{"compound": "Y3Au2Al7", "space_group": "R-3m", "system": "substitutional lithium impurity at the gold site (Li_{Au}), with 25% lithium", "method": "DFT (LDA)", "mean density of states in a window of roughly ±0.4 eV centred on EF [states/eV per atom]": 0.388}
{"compound": "Ag2Sn3GeTe6", "space_group": "P-1", "system": "neutral germanium-on-tellurium antisite (Ge_{Te}) (next to 2 Ag, 1 Ge and 3 Sn), cell size N_atoms = 36", "method": "DFT-r2SCAN", "average outward breathing displacement of the defect's nearest neighbours [Å]": -0.221, "largest displacement of a host atom [Å]": 0.380}
{"compound": "Bi2Si2O7", "space_group": "C2/m", "system": "Ge substituting for Si, 1 in 6", "method": "SCAN", "remark": "doubtful: it includes the strain energy of another functional's geometry", "substitution energy [eV]": 3.95}
{"compound": "Zr5Ga3", "space_group": "I4/mcm", "system": "(101) surface, d_slab = 11.9 Å", "method": "DFT-r2SCAN", "vacuum work function [eV]": 3.65}
{"compound": "Hf2FeIn", "space_group": "P4/mmm", "system": "(110) surface, 8.6 Å film", "method": "DFT-r2SCAN", "average nearest-neighbor distance ⟨dNN⟩ [Å]": 2.696, "distance between the top and bottom atomic planes of the slab [Å]": 6.758, "minimum interatomic distance [Å]": 2.492}
{"compound": "Fe2Si (diiron silicide)", "space_group": "P-3m1", "system": "(11-20) surface, d_slab = 3.9 Å", "method": "DFT-PBEsol", "magnetization M [Bohr magnetons per atom]": 1.26}
{"compound": "NiMoO4 (nickel(II) molybdate)", "space_group": "Cmcm", "method": "DFT-r2SCAN", "volume per atom [A^3/atom]": 12.5}
{"compound": "RbLiRhF6", "space_group": "P312", "system": "(11-20) surface, d_slab = 10.5 Å", "method": "r2SCAN+rVV10", "ionisation energy [eV]": 6.98}
{"compound": "Ti2Sn3S10", "space_group": "P-3m1", "system": "neutral sulfur vacancy defect (Vac_{S}) (site 2 of 5), cell size N_atoms = 45", "method": "DD-RSH-CAM+SOC", "calculated widest gap in the density of states around EF [eV]": 1.067, "calculated energy gap between occupied and unoccupied states [eV]": 1.067}
{"compound": "Sb4Se3", "space_group": "R-3m", "system": "neutral selenium vacancy defect (Vac_{Se}) (6-fold site), 28-atom host supercell, Sb-rich regime", "method": "r2SCAN+rVV10", "remark": "doubtful: it includes the strain energy of another functional's geometry", "formation enthalpy [eV]": 1.51}
{"compound": "Ba2Pd6CuP", "space_group": "R-3m", "method": "DFT-PBEsol", "remark": "without LO-TO splitting", "top zone-centre optical mode [cm⁻¹]": 416}
{"compound": "Pt2AuSn6", "space_group": "P-31m", "method": "DFT-r2SCAN", "ΔHf [eV per atom]": -0.27}
{"compound": "PdNi2Ge4", "space_group": "R-3m", "system": "substitutional platinum impurity at the nickel site (Pt_{Ni}), substitution level 1/8", "method": "DFT-r2SCAN", "mean density of states in a window of roughly ±0.4 eV centred on EF [states/eV per atom]": 0.334}
{"compound": "U2Ir2Sn", "space_group": "P4/mbm", "system": "(100) surface, d_slab = 3.8 Å", "method": "DFT-r2SCAN", "remark": "doubtful: it includes the strain energy of another functional's geometry", "surface energy [J/m2]": 1.65}
{"compound": "Si4C", "space_group": "Imm2", "system": "neutral Si vacancy (site 3 of 5), 30-atom cell, C-rich", "method": "OFR2", "remark": "doubtful: it includes the strain energy of another functional's geometry", "formation enthalpy [eV]": 1.57}
{"compound": "Ca5Mg", "space_group": "P-6m2", "method": "AM05", "remark": "doubtful: it includes the strain energy of another functional's geometry", "ΔHf [eV per atom]": 0.04}
{"compound": "BeTi", "space_group": "Pm-3m", "system": "neutral titanium vacancy defect (Vac_{Ti}), 64-atom host supercell, Be-rich regime", "method": "BEEF-vdW", "remark": "doubtful", "formation enthalpy [eV]": 2.27}
{"compound": "Sc2PTe2", "space_group": "R-3m", "system": "two-dimensional (2D) nanosheet, 3L", "method": "DFT (LDA)", "vacuum work function [eV]": 5.68}
{"compound": "SnPt2S2Se4", "space_group": "P3m1", "system": "neutral Se vacancy (site 4 of 4), 36-atom cell, from the pure elements", "method": "r2SCAN+D3(BJ)", "formation enthalpy [eV]": 2.11}
{"compound": "RuOsTe4", "space_group": "P2/m", "system": "neutral tellurium-on-osmium antisite (Te_{Os}), cell size N_atoms = 24", "method": "DFT-r2SCAN", "remark": "doubtful: the moment doesn't fit the electron count, so bands are partly filled on this k-mesh", "calculated energy gap between occupied and unoccupied states [eV]": 0.000}
{"compound": "Ba2LuWO6", "space_group": "Fm-3m", "system": "(110) surface, 5.9 Å film", "method": "DFT-HSE06", "vacuum work function [eV]": 3.49}
{"compound": "Pt4Pd3Al", "space_group": "C2/m", "system": "substitutional gallium impurity at the aluminum site (Ga_{Al}), substitution level 1/4", "method": "DFT-PBEsol", "substitution energy [eV]": 0.97}
{"compound": "MnB", "space_group": "Cmcm", "system": "Cu substituting for Mn, 1 in 12", "method": "r2SCAN+rVV10", "mean density of states in a window of roughly ±0.4 eV centred on EF [states/eV per atom]": 0.352, "spin polarization P close to the Fermi level [%]": 3.16, "total spin moment ms of the cell [Bohr magnetons]": 22.88, "maximum local spin moment [Bohr magnetons]": 2.313}
{"compound": "TiV2MoO10", "space_group": "P4", "system": "neutral oxygen vacancy defect (Va_{O}) (next to 1 Mo), 28-atom cell, chemical potentials of the pure elements", "method": "DFT-PBEsol", "formation enthalpy [eV]": 4.12}
{"compound": "Pb6SeTe5", "space_group": "Pmmm", "system": "neutral tellurium vacancy defect (Vac_{Te}) (site 3 of 3), 24-atom cell, chemical potentials of the pure elements", "method": "DFT-HSE06", "remark": "doubtful: it includes the strain energy of another functional's geometry", "formation enthalpy [eV]": 2.20}
{"compound": "HfGaAl", "space_group": "P4/nmm", "system": "(001) surface, d_slab = 14.0 Å", "method": "r2SCAN+D3(BJ)-ATM", "mean density of states in a window of roughly ±0.2 eV centred on EF [states/eV per atom]": 0.509}
{"compound": "In2Al2PSb3", "space_group": "Pm", "system": "substitutional tin impurity at the antimony site (Sn_{Sb}) (site 1 of 3), substitution level 1/12", "method": "AM05", "remark": "doubtful: it includes the strain energy of another functional's geometry", "substitution energy [eV]": 0.71}
{"compound": "Pd3Ni3Ge2Si", "space_group": "P31m", "system": "neutral interstitial nitrogen (N_{i}), 27-atom cell, chemical potentials of the pure elements", "method": "DFT-HSE06", "remark": "doubtful: it includes the strain energy of another functional's geometry", "formation enthalpy [eV]": 3.84}
{"compound": "La5Ir2Zn5", "space_group": "C2/m", "method": "DFT-HSE06", "calculated E_gap [eV]": 0.00}
{"compound": "La2PdSi3", "space_group": "P6/mmm", "system": "neutral La interstitial, 24-atom cell", "method": "optB88-vdW", "mean density of states in a window of roughly ±0.4 eV centred on EF [states/eV per atom]": 0.428}
{"compound": "CaI2", "space_group": "R-3m", "system": "sheet, 2 layers", "method": "HSE06+D3", "average nearest-neighbor distance ⟨dNN⟩ [Å]": 3.145, "vertical distance between the top and bottom atoms [Å]": 10.66, "mean interlayer spacing ⟨d⟩ [Å]": 7.147}
{"compound": "Ag6GaAl", "space_group": "P4/mmm", "system": "substitutional magnesium impurity at the silver site (Mg_{Ag}) (next to 8 Ag and 4 Ga), substitution level 1/24", "method": "DFT-r2SCAN", "remark": "doubtful", "substitution energy [eV]": -0.45}